Simulation summary

According to Boltzmann transport at a constant relaxation time (r2SCAN's bands fitted to HSE06's, with spin-orbit coupling), orthorhombic zinc monoarsenide (temperature: 600, bands: hse06, doping: 19) has a Seebeck coefficient at 600 K and a hole concentration of 10¹⁹ cm⁻³ in the constant relaxation time approximation of 309 uV/K, a conductivity mass of holes (p = 10¹⁹ cm⁻³, T = 600 K) of 0.34 m_e, a Fermi surface complexity factor at a hole concentration of 10¹⁹ cm⁻³ and 600 K of 2.0, a peak thermoelectric power factor (PF) for holes at 600 K with a constant relaxation time of 10 fs of 13.9 μW/(cm K²), a peak thermoelectric power factor (PF) for holes along the most favourable axis at 600 K with a constant relaxation time of 10 fs of 18.6 μW/(cm K²) and a best-to-worst-axis S²σ ratio at 600 K, at the hole concentration that maximizes the best-axis S²σ of 1.9.